| compound | space group | functional | ion-clamped dielectric constant | ε0 − ε∞ | index of refraction (n) | birefringence δ | reflectivity below the band gap | clamped-ion polarisability [Å³ per formula unit] |
|---|---|---|---|---|---|---|---|---|
| Mo2 S2 Se4 W1 | P3m1 | r2SCAN and r2SCAN+rVV10 | 11.6 | 0.21 | 3.40 | 1.497 | 0.298 | 34.1 |